formula	space group	case	theory	remark	result
HfRuSb	F-43m	neutral Hf-on-Sb antisite, 24-atom cell, from the pure elements	PBEsol+SOC	-	E_form 0.35 eV
AlIn6PAs6	Imm2	-	HSE06	-	computed maximum gap around the Fermi energy 0.722 eV; computed energy gap between occupied and unoccupied states 0.722 eV
AsP5	-	neutral P antisite on the As site in a sheet, 30-atom simulation cell	LDA	doubtful	ionisation energy 5.29 eV
Ni8BC3	P422	-	LDA	-	computed band gap 0.00 eV
Sr2PbO4-type SnCd2O4(110) slab	-	t_film = 9.7 Å	vdW-DF3-opt2	-	electron affinity 5.24 eV
Zn2IrTa	F-43m	-	r²SCAN+rVV10	-	computed maximum gap around the Fermi energy 0.230 eV; computed energy gap between occupied and unoccupied states 0.230 eV
Ge2Mg2Se3Te	Cm	-	PET-MAD-S 1.6 (machine-learned potential)	-	elastic Debye temperature θD 267.3 K
ZrSe2	Fd-3m	-	PET-OMAD-S (machine-learned potential)	-	volume 24.8 Å3/atom
AlIn4AgTe8	P-42m	-	HSE06	-	E_f -0.45 eV atom⁻¹
Mo2S3Te	P2/m	free-standing 2D crystal, 3-layer	SCAN+rVV10	doubtful	ionisation energy 5.64 eV
Hg4Mg6SeSTe8	Pm	-	r2SCAN	-	E_f -0.75 eV atom⁻¹
AlLaBi2O6	R3	-	WC	-	computed band gap 2.85 eV
Zn5MgS5Se	R3m	neutral Zn self-interstitial, vs. pure elements, 36 atoms/cell	SCAN+rVV10	doubtful: it includes the strain energy of another functional's geometry	E_form 2.62 eV
Ir2Ti2Lu	Fmmm	-	PBEsol	-	lattice parameter along the a axis 5.884 angstrom; cell parameter along the b axis 5.890 angstrom; c lattice constant 10.66 angstrom; density ρ 11.78 g/cm3; nearest-neighbor distance averaged over all atoms 2.648 angstrom; Lu–neighbour distance averaged over the 16 closest atoms 3.292 angstrom
Ga8TeSe7	P1	substitutional Cl impurity at the Se site (site 3 of 7), substitution level 1/14	mTASK	doubtful	total spin moment ms of the cell 1 μB; largest on-site spin moment 0.192 μB
Ni2PtFe2Mn	P4mm	-	HISS	not the ground state; doubtful: the cells may be in different spin or electronic states, so their differences needn't come from the stated change	electronic density of states near the Fermi level (within about 0.2 eV) 0.236 states/eV per atom; spin polarization near EF -9.16 %; largest on-site spin moment 4.129 μB
Sc5CSe4	I4/m	substitutional Br impurity at the Se site, substitution level 1/12	GAM	doubtful: it includes the strain energy of another functional's geometry	substitutional energy 0.89 eV
CuNi2Co7	P3m1	substitutional Pd impurity at the Ni site (site 2 of 2), 25% Pd doping	r²SCAN+rVV10	-	electronic density of states near the Fermi level (within about 0.4 eV) 0.716 states/eV per atom; spin polarization near EF -62.05 %; total spin moment ms of the cell 27.45 μB; largest on-site spin moment 1.941 μB
ZnAgAuPt	P4mm	substitutional Mn impurity at the Pt site, substitution level 1/8	PBEsol	-	electronic density of states near the Fermi level (within about 0.4 eV) 0.315 states/eV per atom; spin polarization near EF -9.36 %; total spin moment ms of the cell 4.082 μB; largest on-site spin moment 3.829 μB
Hf2VSe2S4	C2/m	-	LDA	doubtful: it includes the strain energy of another functional's geometry	mixing enthalpy with respect to P-31m VHf2Se6 and P-31m VHf2S6 1.961 meV/atom
MgY4Te5	I4/m	(001) surface, 9.1 Å film	LDA	doubtful: it includes the strain energy of another functional's geometry	surface energy γ 0.62 J m-2
Al2In5As7	I-4m2	-	r2SCAN	-	lattice parameter along the a axis 4.229 angstrom; c lattice constant 41.87 angstrom
LaIr2PdAl4	R-3m	-	PET-OMAD-S (machine-learned potential)	-	lowest q = 0 optical phonon frequency ν_opt (minus sign if imaginary) 85.14 1/cm
NbSc2LiO6	R3	substitutional Mo impurity at the Nb site, substitution level 1/4	BEEF-vdW	doubtful: differences from other cells or methods may come from unequal k-meshes, smearings or other settings	largest on-site spin moment 0.687 μB